At the r2SCAN meta-GGA level, Ga₄PdRu₂La in R3̄m shows a mean Bader charge (La) of 1.47 e, a mean Bader charge (Ru) of -0.79 e, a mean Bader charge (Pd) of -0.53 e and a mean Bader charge (Ga) of 0.16 e. At the r2SCAN+U level, RhMn₃Li₂O₈ in C2/m shows a mean Bader charge (Li) of 0.91 e, a mean Bader charge (Mn) of 1.94 e, a mean Bader charge (Rh) of 1.35 e and a mean Bader charge (O) of -1.12 e. At the r2SCAN meta-GGA level, NiCo₃ in R3̄m shows a mean Bader charge (Co) of 0.03 e and a mean Bader charge (Ni) of -0.09 e. According to r2SCAN meta-GGA, BiMgZnO4 in Imma has a mean Bader charge (Bi) of 2.14 e, a mean Bader charge (Mg) of 1.75 e, a mean Bader charge (Zn) of 1.32 e and a mean Bader charge (O) of -1.30 e. At the r2SCAN meta-GGA level, ScTiS3 in C2/m shows a mean Bader charge (Sc) of 1.83 e, a mean Bader charge (Ti) of 1.76 e and a mean Bader charge (S) of -1.20 e. According to r2SCAN meta-GGA, In₅Sc₄Ca in P4/mmm has a mean Bader charge (Ca) of 1.28 e, a mean Bader charge (Sc) of 1.33 e and a mean Bader charge (In) of -1.32 e. According to r2SCAN+rVV10, Ag₂Br₃Cl in Pm has a mean Bader charge (Ag) of 0.68 e, a mean Bader charge (Br) of -0.30 e and a mean Bader charge (Cl) of -0.46 e. According to r2SCAN+rVV10, C₄H₁₂Cu₃N₂₀ in P1̄ has a mean Bader charge (Cu) of 1.12 e, a mean Bader charge (C) of 0.31 e, a mean Bader charge (N) of -0.30 e and a mean Bader charge (H) of 0.11 e. According to r2SCAN meta-GGA, SnOF₂ in P2₁ has a mean Bader charge (Sn) of 2.73 e, a mean Bader charge (O) of -1.24 e and a mean Bader charge (F) of -0.74 e. At the r2SCAN meta-GGA level, ZnGaF6 in R-3 shows a mean Bader charge (Zn) of 1.76 e, a mean Bader charge (Ga) of 2.23 e and a mean Bader charge (F) of -0.66 e. At the r2SCAN meta-GGA level, In₂Sr₅N₄ in Cmce shows a mean Bader charge (Sr) of 1.37 e, a mean Bader charge (In) of 0.30 e and a mean Bader charge (N) of -1.82 e. According to r2SCAN meta-GGA, Ga₂Au₃Ca in P6₃/mmc has a mean Bader charge (Ca) of 1.45 e, a mean Bader charge (Au) of -0.76 e and a mean Bader charge (Ga) of 0.41 e. According to r2SCAN meta-GGA, ZnAu₃Mg₄ in P4/mmm has a mean Bader charge (Mg) of 1.60 e, a mean Bader charge (Au) of -1.72 e and a mean Bader charge (Zn) of -1.26 e. According to r2SCAN+rVV10, La₄TeS₃ in P6₃/mmc has a mean Bader charge (La) of 1.54 e, a mean Bader charge (Te) of -1.35 e and a mean Bader charge (S) of -1.60 e. At the r2SCAN meta-GGA level, IrNi₂Ba in R3̄m shows a mean Bader charge (Ba) of 1.26 e, a mean Bader charge (Ni) of -0.17 e and a mean Bader charge (Ir) of -0.92 e. At the r2SCAN+U level, PuAgBaO₅ in C2/c shows a mean Bader charge (Ag) of 0.73 e, a mean Bader charge (Ba) of 1.65 e, a mean Bader charge (Pu) of 2.73 e and a mean Bader charge (O) of -1.02 e. According to r2SCAN meta-GGA, Rh₃LaSi₂ in P6/mmm has a mean Bader charge (La) of 1.62 e, a mean Bader charge (Rh) of -0.88 e and a mean Bader charge (Si) of 0.51 e. According to r2SCAN meta-GGA, Sn₅InSr₂ in Immm has a mean Bader charge (Sr) of 1.27 e, a mean Bader charge (In) of -0.19 e and a mean Bader charge (Sn) of -0.47 e. At the r2SCAN+rVV10 level, Ba₆Ge₂ON in Fm3̄m shows a mean Bader charge (Ba) of 1.22 e, a mean Bader charge (Ge) of -1.96 e, a mean Bader charge (O) of -1.50 e and a mean Bader charge (N) of -1.88 e. According to r2SCAN meta-GGA, GaIn₄CoY in P4/mmm has a mean Bader charge (Y) of 1.48 e, a mean Bader charge (Co) of -0.51 e, a mean Bader charge (In) of -0.07 e and a mean Bader charge (Ga) of -0.67 e. According to r2SCAN+rVV10, CsSbH₂Br₈ in P1̄ has a mean Bader charge (Cs) of 0.88 e, a mean Bader charge (Sb) of 1.84 e, a mean Bader charge (H) of 0.22 e and a mean Bader charge (Br) of -0.39 e. At the r2SCAN meta-GGA level, MoVNb₁₄ in P4/mmm shows a mean Bader charge (Nb) of 0.03 e, a mean Bader charge (V) of 0.22 e and a mean Bader charge (Mo) of -0.71 e. At the r2SCAN+rVV10 level, Sn(BF4)F in Cc shows a mean Bader charge (Sn) of 1.67 e, a mean Bader charge (B) of 2.52 e and a mean Bader charge (F) of -0.84 e. At the r2SCAN meta-GGA level, Pd3Cu2Au3 in Pmmm shows a mean Bader charge (Pd) of -0.05 e, a mean Bader charge (Cu) of 0.40 e and a mean Bader charge (Au) of -0.21 e. At the r2SCAN+rVV10 level, YSrLiSe₃ in C2/m shows a mean Bader charge (Li) of 0.89 e, a mean Bader charge (Sr) of 1.52 e, a mean Bader charge (Y) of 1.96 e and a mean Bader charge (Se) of -1.46 e. At the r2SCAN+rVV10 level, ScAlSe3 in Pnma shows a mean Bader charge (Sc) of 1.81 e, a mean Bader charge (Al) of 2.23 e and a mean Bader charge (Se) of -1.34 e. At the r2SCAN meta-GGA level, Zn₄PtTi₅ in P4/mmm shows a mean Bader charge (Ti) of 1.17 e, a mean Bader charge (Pt) of -1.77 e and a mean Bader charge (Zn) of -1.03 e. At the r2SCAN meta-GGA level, MgCaO₂ in Pnma shows a mean Bader charge (Ca) of 1.54 e, a mean Bader charge (Mg) of 1.72 e and a mean Bader charge (O) of -1.63 e. At the r2SCAN meta-GGA level, Ca2MnRh4Sb3 in P-4m2 shows a mean Bader charge (Ca) of 1.44 e, a mean Bader charge (Mn) of 0.70 e, a mean Bader charge (Rh) of -0.89 e and a mean Bader charge (Sb) of 0.00 e. According to r2SCAN+rVV10, Rb₅I₄Br in Immm has a mean Bader charge (Rb) of 0.83 e, a mean Bader charge (I) of -0.82 e and a mean Bader charge (Br) of -0.85 e. According to r2SCAN+rVV10, RhSrSb₂ in Cmcm has a mean Bader charge (Sr) of 1.42 e, a mean Bader charge (Rh) of -0.84 e and a mean Bader charge (Sb) of -0.29 e. According to r2SCAN meta-GGA, Co₄YBaP₄ in P4/mmm has a mean Bader charge (Ba) of 1.30 e, a mean Bader charge (Y) of 1.72 e, a mean Bader charge (Co) of 0.07 e and a mean Bader charge (P) of -0.83 e.